We ran rev-vdW-DF2 on CH3OH adsorbed on Ir(111) precovered with 1.9 acac per nm² (1.61 nm² cell, acac: acetylacetonate) (remark: this method missed its lab check on clean surfaces; the clean surface's cell may differ in width) and found that its change in adsorption energy from the clean surface (positive if weaker) is -0.10 eV. We ran PBEsol at r2SCAN's lattice on a C interstitial adjacent to vanadium at the Si position in 4H-silicon carbide in P6₃mc (4H polytype, charge +2, Cs symmetry, local vibrational mode: the 3rd highest of 3 found about its light atoms, mostly of atoms other than the defect's C, in a phonon gap) (remark: its lab check passed, but had no case like this; further local modes may be missing) and found that its harmonic wavenumber is 636 cm-1. When the reaction TaF₅* → TaF₄* + F* on Si-terminated TaSi₂(101̄2) precovered with 15.7 F per nm² (1.53 nm² cell) is calculated with optB88-vdW//rev-vdW-DF2 (remark: the same calculation in rev-vdW-DF2 missed its lab check on clean surfaces' barriers; the layer has a lower arrangement that the search missed; the surface itself rearranges; counts from the reactant's rearranged layer; the search may have missed a lower arrangement of the layer; may include a further rebuilding of the surface), the energy of the transition state less that on the clean surface, both relative to the gas is 0.11 eV. When a C atom (in C2H7InNO; bonded to 3 H and N; one of 2 alike) of the adsorbed product of the step O-In(NMe2)2* + H2O → O-In(NMe2)(OH)* + HNMe2 (earlier: In(NMe2)3 monomer binds at O-H and loses NMe2 as HNMe2) on hydroxylated (0001) surface of wurtzite ZnO with 5.6 bridging OH groups per nm² (coverage 0.92 per nm²) is calculated with r2SCAN on r2SCAN+rVV10 geometries (remark: the slab has an unscreened polarization field; the product may have lower forms), the Bader charge of C (ground state) is 0.35 e, the Bader charge of C (with the core hole, counting its charge) is -0.79 e, the adsorbate's gain of Bader electrons with the core hole (which overstates the charge transfer) is 0.18 and the range of the initial-state C 1s shifts over the like atoms (highest less lowest) is 0.08 eV. When Ti at the Hf position adjacent to Mg at the Hf position in o-hafnium oxide in Pca2₁ (charge -1, spin 1/2, about C1 symmetry, nucleus: Hf with 7 O at 2.02 to 2.25 Å, 2.25 Å from the atom with the most spin) is calculated with HSE (remark: this charge is never the stable one; the electron may be partly the host's own; the isotropic part lacks core polarization), the principal ¹⁷⁷Hf hyperfine value (smallest in size) is -14.9 MHz, the principal ¹⁷⁷Hf hyperfine value (middle in size) is -15.7 MHz and the principal ¹⁷⁷Hf hyperfine value (largest in size) is -16.1 MHz. When Sc on Hf's site next to interstitial H in HfZrO4 in Pc (polar orthorhombic phase, Hf and Zr in alternate (001) planes, charge -1, spin 1/2, about C1 symmetry) is calculated with r2SCAN on HSE06 geometries (remark: this charge is never the stable one), the net spin on all the H atoms is 0.19 electrons, the net spin on all the Hf atoms is 0.09 electrons, the net spin on all the O atoms is 0.27 electrons, the net spin on all the Sc atoms is 0.01 electrons and the net spin on all the Zr atoms is 0.45 electrons. We ran PBEsol ΔSCF on r2SCAN+rVV10 geometries on an F atom (bonded to Ga and In of the surface) of reacted NF3 (split into F2N (on As) and F (on Ga and In)) on clean In₀.₅Ga₀.₅As(110) surface (coverage 0.69 per nm²) (remark: not checked against measurements; the alloy is an ordered stand-in; other products may be lower) and found that its core-level F 1s binding-energy shift (relative to F bonded to N in gaseous NF3) is -5.60 eV. When Ge–Si bond scission in aqueous GeH₃-SiH₃, a molecular model of SiGe, by H2O with the aid of H₃PO₄ (3 further explicit waters, etchant at 1 mol/L, direct path with no adduct) is calculated with r2SCAN-D4/SMD//B3LYP-D4 (remark: this method missed its lab check; ωB97M-V's barriers for Ge and SiGe are far above those from measured etch rates), the Gibbs energy barrier at 25 °C (largest rise from the reactants or any minimum reached first) is 179.5 kJ/mol and the log10 of the Eyring rate per bond in s⁻¹ (25 °C, 1 mol/L of etchant) is -18.7. When a N interstitial adjacent to Sc at the Ga position in wurtzite gallium nitride (charge +2, spin 1/2, about Cs symmetry, nucleus: N with 3 Ga at 1.92 to 1.96 Å and 1 Sc at 2.03 Å, 2.8 Å from the atom with the most spin, mean of 2 alike) is calculated with DD-PBE0 on HSE06 geometries, the isotropic ¹⁴N hyperfine coupling a is 2.51 MHz, the axial ¹⁴N hyperfine coupling b (A∥ = a + 2b) is 1.07 MHz, the quadrupole coupling eQVzz/h of ¹⁴N is -2.12 MHz and the net spin on the atom (in its Voronoi cell) is 0.018 electrons. We ran HSE on Cr on B's site in BN in F-43m (charge +1, spin 1, about Td symmetry, nucleus: B with 4 N at 1.55 to 1.57 Å, 4.44 Å from the atom with the most spin, mean of 12 alike) (remark: in a test radical the isotropic part was over 25% off the all-electron value) and found that its isotropic ¹¹B hyperfine coupling a is 0.16 MHz and its axial ¹¹B hyperfine coupling b (A∥ = a + 2b) is 0.28 MHz. When the reaction Hf(MeCp)2(NH2)* → Hf(MeCp)2(NH)* + H* on Hf/N-terminated HfN(100) is calculated with optB88-vdW//rev-vdW-DF2 (remark: this method puts whole depositions too far uphill; an adsorbate's ring lies on the surface, and has nearly left its metal), the reaction energy (each species adsorbed separately) is -0.77 eV. When O_i in a-Ga-Zn-O (Ga:Zn = 1:5) (at a site where it rests at charge 0 as a peroxide ion, with O bonded to Zn at 2.02 Å, Zn at 2.03 Å, Zn at 2.10 Å, and O bonded to Zn at 1.96 Å, Zn at 2.16 Å, Fermi level at the conduction band minimum, against ½O2) is calculated with r²SCAN (remark: a learned potential made the glass; not checked against measurements, and a related check on crystals missed; a single hole may be bound too weakly; one site in one model; includes a lasting rearrangement of the glass), the formation energy (charge -1) is -0.36 eV. We ran r2SCAN+rVV10 on r2SCAN geometries on an additional antimony atom in the amorphous AlN matrix (Fermi level at mid-gap) (remark: not checked against measurements; a learned potential made the glass) and found that its most stable charge state is 1 e. When a threefold-coordinated Si atom (O_3≡Si•) near the interface of SiO₂ on Si(001) (model 4) (3.3 Å into the amorphous SiO2 from interface 1, total charge 0, reaction: Si• + HF → Si-F + H) is calculated with RPBE (remark: one path at one site in one model; the released atom ends up bonded, not free; the reactants have a lower arrangement; not checked against measurements), the energy of the initial state relative to the neutral dangling bond alone and HF in the gas is 0.34 eV. When gaseous CuCl2 (name: copper dichloride) is calculated with G0W0@ωB97X-D3(BJ)//ωB97X-D3(BJ) (remark: not checked against measurements), the binding energy of occupied level 13 (counted from the highest, with levels of like energy grouped) is 14.9 eV, the binding energy of occupied level 14 (counted from the highest, with levels of like energy grouped) is 15.5 eV, the binding energy of occupied level 15 (counted from the highest, with levels of like energy grouped) is 15.6 eV, the binding energy of occupied level 16 (counted from the highest, with levels of like energy grouped) is 15.8 eV, the binding energy of occupied level 17 (counted from the highest, with levels of like energy grouped) is 24.9 eV and the binding energy of occupied level 18 (counted from the highest, with levels of like energy grouped) is 25.1 eV. When the band of the twist of BH2 bonded to B and N (one mode per cell) at the reacting site after the step N-H* + B2H6 → N-B2H5* + H2 on β-Si₃N₄(0001) with surface densities of 6.0 nm⁻² for NH₂ and 6.0 nm⁻² for NH (1.5 nm² cell) is calculated with GGA-PBEsol (remark: such values missed their lab check in r2SCAN+rVV10; the product may have lower forms), the harmonic wavenumber is 879 cm-1. When an N atom (in a molecule with no bond to the surface; bonded to 2 C) of intact adsorbed 1,2,4-triazole on Si(100)-(2×1), with one OH and one H on each dimer, and every OH on the same side of the row (coverage 0.85 per nm²) is calculated with r2SCAN+rVV10 (remark: the surface is metastable, as it has a lower form), the shortest bond length N-C is 1.32 Å, the longest bond length N-C is 1.35 Å and the height above the adsorbate-free surface's top heavy atom is 2.6 Å. We ran HSE06 ΔSCF on r2SCAN+rVV10 geometries on an O atom (in C2H7O3Sn; bonded to H and Sn) of the adsorbed product of the step O-Sn(OMe)3* + H2O → O-Sn(OH)(OMe)2* + MeOH (earlier: Sn(OMe)4 monomer binds at O-H and loses OMe as MeOH) on InGaZnO₄ (amorphous, 6.9 surface OH per nm²) (coverage 0.86 per nm²) (remark: not checked against measurements; one small patch, and a learned potential made the glass; the surface is metastable, as it has a lower form; the product may have lower forms) and found that its core-level O 1s binding-energy shift (relative to O bonded to 2 H in gaseous H2O) is -3.06 eV. When an As dangling bond (backed by one Al, one Ga and one In) with S in place of the As near the interface of Al2O3 on As-terminated In0.5Ga0.5As(001) (1.1 Å into the In0.5Ga0.5As from interface 1, the upper As-terminated (001) face of In0.5Ga0.5As against Al2O3) is calculated with HISS (remark: one site in one model; not checked against measurements), the passivation reaction energy (negative if exothermic) exchanging atoms with orthorhombic S8 and grey As (Fermi level at mid-gap of In0.5Ga0.5As) is -1.28 eV. We ran harmonic transition-state theory on RPBE//rev-vdW-DF2 on the reaction Ni(CH2CHCH2)(Cp)* → Ni(CH2CHCH)(Cp)* + H* on Ni-terminated δ-Ni2Si(100) (axes b < a < c) precovered with 4.8 I per nm² (1.05 nm² cell) (remark: the barrier may be too high, as the path starts above the reactants' lowest state; the layer rearranges into a higher form than its reference, and a lower one may exist; may be too fast, as any rise to the separated fragments isn't counted) and found that its log10 of the reaction probability per collision from the gas (300 °C, if the layer doesn't block it) is -27.6. When the 180° (010) wall between ferroelectric domains of Pca21 orthorhombic Hf₀.₇₅₀Ce₀.₂₅₀O₂ (with the tetragonal pattern kept and the polar layers in register, one random arrangement of 216 sites) is calculated with HSE06 on r2SCAN+rVV10 geometries (remark: not checked against measurements; the walls aren't all flat), the wall energy is 94 mJ/m². We ran HSE06 on r2SCAN geometries on an O atom (bonded to 2 In and 1 Ga; 2.30 Å from the defect) at interstitial H (charge +1; as a hydroxyl; nearest metals In at 2.4 Å, In at 2.4 Å, In at 3.0 Å, Ga at 3.1 Å and Ga at 3.1 Å) in amorphous In-Ga oxide (In:Ga = 2:1) (remark: such values missed their lab check; a learned potential made the glass) and found that its quadrupole coupling C_Q of ¹⁷O is 6.15 MHz. When the reaction SiH2Cl2* → SiH2Cl* + Cl* on Si-terminated C54-TiSi2(111) precovered with 3.7 N(CH3)2 per nm² (1.36 nm² cell) is calculated with rev-vdW-DF2 (remark: this method missed its lab check on clean surfaces' barriers; the layer rearranges into a higher form than its reference, and a lower one may exist; any barrier to entering the layer is left out), the energy of the transition state relative to the gas-phase reactant is 0.64 eV. When Pt at the Ta position in hexagonal tantalum nitride in P6̄m2 is calculated with r²SCAN (remark: not checked against measurements), the solution energy (against bulk Pt and bulk Ta) is 4.93 eV. When Ga migration by the vacancy mechanism in VN in P-6m2 (on N's site, paired with a vacancy of N, rich limits set by the pure elements or spontaneous vacancies, ignoring other compounds) is calculated with RPBE on r2SCAN geometries (remark: the same calculation in r2SCAN missed its lab check; a structure wasn't relaxed in its final electronic state; an upper bound; diffusion in real samples may be far faster), the activation energy of diffusion with equilibrium vacancies (V-rich) is 3.58 eV and the activation energy of diffusion with equilibrium vacancies (N-rich) is 5.52 eV. We ran PBEsol at r2SCAN's lattice on H in an interstitial position adjacent to C at the As position in cubic boron arsenide in F4̄3m (charge 0, C3v symmetry, local vibrational mode: the 2nd highest of 9, shared by the defect's H and C, 2-fold degenerate) and found that its harmonic wavenumber (64-site cell, one k-point) is 765 cm-1. When an O atom (bonded to 3 In; to 4 In without the defect; 3.29 Å from the defect) at interstitial H (charge +1; as a hydroxyl; nearest metals Zn at 2.6 Å, In at 2.7 Å, In at 3.0 Å, In at 3.0 Å and In at 3.0 Å) in amorphous indium gallium zinc oxide with an atomic ratio of In:Ga:Zn = 2:1:1 is calculated with LAK on r2SCAN geometries (remark: such values missed their lab check; a learned potential made the glass; includes a lasting rearrangement of the glass), the quadrupole coupling C_Q of ¹⁷O is 5.02 MHz. When Mo migration by the interstitial mechanism in ZrSi2 in Cmcm (axes c < a < b) is calculated with r²SCAN (remark: not checked against measurements), the migration barrier (within the (010) plane) is 3.24 eV, the upper bound on the migration barrier (in all three dimensions) is 5.68 eV and the solution energy at the highest saddle (against bulk Mo) is 4.54 eV. When Sb at the Mo position in orthorhombic dimolybdenum carbide in Pbcn is calculated with optB86b-vdW on r2SCAN geometries (remark: not checked against measurements), the solution energy (against bulk Sb and bulk Mo) is 4.00 eV. We ran r2SCAN+rVV10 on polar orthorhombic (Pca21) Hf0.75Zr0.25O2 with Sc on 12.5% of the cation sites and compensating vacancies on 3.12% of the O sites (stress-free, one quasi-random Hf21Zr7Sc4O62 cell, lowest unconstrained path found for polarization reversal in 32 formula units) (remark: not checked against measurements) and found that its switching barrier is 24.0 meV per formula unit. We ran RPBE//r2SCAN+rVV10 on the etch step (*Ge)GeCl3 + *Ge-Cl → *Ge + *Ge + GeCl4(g) (GeCl4 leaving, with a neighbour's Cl; once the site has reacted with 2 Cl2) on Si0.5Ge0.5(100)-(2×1), with one Cl on each dimer atom (at a site where one Ge atom starts bonded to Cl at 2.17, Cl at 2.17, Cl at 2.18, Ge at 2.57 Å, 1.22 nm² cell) (remark: r2SCAN+rVV10 missed its lab check on barriers; a lower path may exist; includes the strain of a crowded layer; one random arrangement of the alloy) and found that its activation barrier (from an intermediate) is 0.19 eV and its reverse barrier (from the adsorbed products) is 2.23 eV. We ran HSE06//r2SCAN+rVV10 on the reaction O(surface) + F2(g) → 2 F(surface) + 1/2 O2(g) on α-quartz SiO₂(0001), F coverage 9.7 nm⁻², following replacement of 2.8 O nm⁻² with 2 F per replaced O (1.44 nm² cell) (remark: not checked against measurements) and found that its mean reaction energy (from zero up to this coverage) is -3.88 eV.